DFT-HSE06 gives interstitial N in rhombohedral Bi2Te3 [R-3m] (remark: this charge state isn't settled) a d_min(N–Te), q = +3 of 2.00 angstrom.